{"formula": "rhombohedral PdAuAgSb", "sg": "R3̄m, rhombohedral", "case": "at 5 GPa", "xc": "r²SCAN", "mean density of states in a window of roughly ±0.2 eV centred on E_F [states/eV per atom]": 0.298}
{"formula": "trigonal ordered W₀.₅Mo₀.₅S₁.₇₅Se₀.₂₅", "sg": "P3m1, trigonal", "xc": "GFN1-xTB (tight binding)", "volume [Å³ per atom]": 17.5}
{"formula": "tetragonal MoNi", "sg": "P4/mmm, tetragonal", "case": "+1.6% biaxial strain in the (001) plane, other dimensions held", "xc": "r²SCAN", "mean distance to the closest neighbouring atom [Å]": 2.662, "shortest center-to-vertex distance in the Ni coordination polyhedron [Å]": 2.662, "longest Ni–neighbour distance in the first coordination sphere [Å]": 2.665}
{"formula": "HfZr3O8", "sg": "P-4m2", "case": "+3% biaxial strain in the (001) plane", "xc": "PBE", "calculated minimum vertical band gap [eV]": 3.625}